First-principles data

r2SCAN run on Na4WSe4S [P3] finished: enthalpy of formation = -0.92 eV atom⁻¹
r2SCAN run on CeNi2 [Fd-3m], (100) surface, no spin finished: work function Φ = 3.06 eV
r2SCAN run on GaInCu₂S₄ [I4̄] finished: net spin moment = 0.00 Bohr magnetons per atom
r2SCAN run on Mn₃Sb₂ [P4̄m2] finished: density = 5.29 g/cm3, cohesive energy Ec = 3.08 eV atom⁻¹
r2SCAN+U run on Fe₂Ni₃Mg₆O₁₂ [P3̄m1] finished: density = 4.68 g/cm3, decomposition energy (negative if stable) = 37 meV atom⁻¹
optB88-vdW run on Sb₂Te₃ [Pnma] finished: density = 6.04 g/cm3, decomposition energy (negative if stable) = 40 meV atom⁻¹; vs measured: Sb2Te3 (R-3m): density 6.44 g/cm³ (298 K)
r2SCAN run on SrGaO [P63/mmc] finished: net spin moment = 0.00 Bohr magnetons per atom
r2SCAN run on Zn2V2O7 [P-1] finished: shear elastic modulus = 28 GPa, tensile modulus = 74 GPa